First-principles data

Lu on Hf's site next to interstitial Li in monoclinic HfO2 (space group P21/c) (charge +1, spin 1/2, about C1 symmetry, nucleus: O with 1 Li at 1.80 Å, 2 Hf at 2.05 to 2.16 Å and 1 Lu at 2.21 Å, 2.82 Å from the atom with the most spin) was studied in DD-PBE0 on HSE06 geometries, where its isotropic ¹⁷O HFCC equals -9.50 MHz, its ¹⁷O anisotropic HFCC A_aniso (A∥ = A_iso + 2A_aniso) equals -7.73 MHz and its local spin population from Voronoi analysis equals 0.043 electrons.